Computed values

According to r2SCANh, Pb$_{16}$ZrTi$_{7}$O$_{32}$ [Cm] (remark: with spin-orbit coupling) has an E$_{compound}$ − E$_{competing}$ phases of 136 meV per atom.
According to B3LYP, Lu7Bi8ZrO32 [I222] (remark: with spin-orbit coupling) has an E$_{compound}$ − E$_{competing}$ phases of 91 meV per atom.
According to r²SCAN, PdPt$_{6}$Sb [Fm$\bar{3}$m] (remark: with spin-orbit coupling) has an E$_{compound}$ − E$_{competing}$ phases of 45 meV per atom.
According to r2SCANh, Bi15GaZr8O40 [P1] (remark: with spin-orbit coupling) has an E$_{compound}$ − E$_{competing}$ phases of 84 meV per atom.